Simulation summary

With r2SCAN+rVV10, we obtain for SrZrN2 in R-3m a m*_DOS,e of 0.77 m0, an electron effective mass in the lightest direction of 0.27 m0, a maximum directional electron effective mass of 0.30 m0, an energy separation to the next conduction band at the CBM of 4.55 eV, a hole density-of-states effective mass of 0.95 m0 and a minimum eigenvalue of the hole effective-mass tensor of 0.43 m0.
With r²SCAN, we obtain for ordered Mg₀.₅Zn₀.₅O in R3̄m a m*_DOS,e of 0.318 m0, an electron effective mass in the lightest direction of 0.307 m0, a maximum directional electron effective mass of 0.361 m0, an energy separation to the next conduction band at the CBM of 2.92 eV, a hole density-of-states effective mass of 5.805 m0 and a minimum eigenvalue of the hole effective-mass tensor of 2.064 m0.
With r²SCAN, we obtain for CoDy₂As₂ in P6₃/mmc a volume of 20 Å³ per atom.
Calculations on CuSrSbOSe₂ in P2₁/m with r2SCAN+rVV10 yield a net magnetization of 0.0 Bohr magnetons per atom.